| Formula | Symmetry | System | Method | net magnetic moment μ [μ_B/atom] |
|---|---|---|---|---|
| MoMnRuZn | F-43m, cubic | in the unit cell of MoMnFeZn | rVV10 | 0.2 |